DFT results

formula	symmetry	system	theory	remark	highest-frequency Γ mode without LO–TO splitting [cm^-1]
Te3Ti	P2_1/m, no. 11	-	LDA	without LO-TO splitting	260
Sb2Sn2Te5	P-3m1, no. 164	-	r²SCAN+rVV10	without LO-TO splitting	163
As3La6P	Cm, no. 8	+0.5% [100] uniaxial strain	r2SCAN	without LO-TO splitting	246
AlTiW	Cmcm, no. 63	-	HSE06	without LO-TO splitting	360